Ag₂CaS₂ in P-3m1, #164 by hybrid DFT (HSE06) => calculated band gap E_g 1.85 eV
ZrY₂O₅ in P2₁/c, #14 by HSEsol => calculated direct gap E_g^dir 5.56 eV, volumetric mass density 5.56 g/cm3, energy relative to the most stable decomposition products 56 meV atom⁻¹